Computed values

| Compound | System | Method | Remark | Diffuseness 1 - p of electron scattering (share of drift momentum lost, 0 if specular) | Added resistivity times thickness per surface of a thick film [μΩ cm nm] | Diffuse-scattering cross-section per defect [Å²] | Rise in resistivity times thickness over the clean surface's, scaled to one defect per nm² [μΩ cm nm] |
|---|---|---|---|---|---|---|---|
| face-centered cubic Cu(111) with one adsorbed Cl atom in each surface cell | 89 Å² surface supercell | PBEsol + Boltzmann transport | the same calculation in r2SCAN missed its lab check | 0.333 | 3.85 | 11.8 | 1.36 |